Computed values

| Formula | Symmetry | Method | Remark | Volume per atom [Å^3/atom] |
|---|---|---|---|---|
| Ga4N6ScY | C2/m | DFT-PBEsol | - | 10.6 |
| ordered ZrTe0.75Se0.25 | Pm | SevenNet-0 (machine-learned potential) | - | 24.1 |
| InLaNi2 | P63/mmc | DFT-r2SCAN | - | 20.1 |
| AgAl2Cu9Ni3 | Cm | DFT-r2SCAN | - | 12.0 |
| AgCu5Sr6Zn6 | P-6 | DFT-PBEsol | - | 21.8 |
| LaPd2GaGe | P4/nmm | r2SCAN+rVV10 | - | 19.2 |
| FeMnNiPd | P3m1 | DFT-PBEsol | doubtful | 11.6 |
| ordered Bi2Te1.5S1.5 | Pmn21 | HSE06+D3 | - | 31.5 |